The (111) surface of ZnAl2Se4 (space group Fd-3m) was studied in DFT-r2SCAN (remark: may be polar), where its surface energy equals 0.93 J/m². Within DFT-r2SCAN, Nb<sub>2</sub>Cr<sub>4</sub>C<sub>3</sub> (niobium chromium carbide) (space group P4/nmm) is found to have a volume of 11.8 Å³ per atom. CrCu<sub>3</sub>Te<sub>2</sub>S<sub>2</sub> (space group Cmm2) was studied in DFT-r2SCAN, where its largest atomic moment equals 1.91 μB, its magnetisation equals 0.00 T, its size of the spin polarisation at Fermi level equals 0.00 % and its lead of parallel spins over the best other order equals -7 meV per magnetic atom. TiMo3B8 (space group R3m) was studied in the RPA on the volume (on r2SCAN's orbitals), where its volume by the RPA equals 8.88 Å³ per atom. YAl2ThO5N (space group Pmc21) was studied in AFQMC on the volume (with the RPA's size correction), where its volume by AFQMC equals 10.71 Å³ per atom, its correction by AFQMC to the volume equals 0.4 % and its bulk modulus by AFQMC equals 205 GPa. PtSe (platinum selenide) (space group P4<sub>2</sub>/mmc) was studied in DFT-r2SCAN, where its shear modulus equals 25.3 GPa and its Young's modulus equals 70.9 GPa. Within DD-RSH-CAM with spin-orbit coupling, Cs<sub>2</sub>SnI<sub>4</sub> (cesium tin iodide) (space group Cmce) is found to have a calculated excess of the least direct gap over the band gap by DD-RSH-CAM of 0.00 eV. TiRu<sub>2</sub>O<sub>6</sub> (titanium ruthenium oxide) (space group P2<sub>1</sub>/c) was studied in DFT-r2SCAN, where its largest atomic moment equals 0.92 μB, its magnetisation equals 0.00 T and its size of the spin polarisation at Fermi level equals 0.00 %.